{"compound": "ScHfFe₄ intermetallic", "space_group": "F4̄3m", "method": "rev-vdW-DF2", "remark": "doubtful: it includes the strain energy of another functional's geometry", "formation enthalpy [eV per atom]": -0.3}
{"compound": "sodium europium aluminum phosphide (NaEu₂AlP₂)", "space_group": "Ibam", "method": "PBE+U", "formation enthalpy [eV per atom]": -0.6}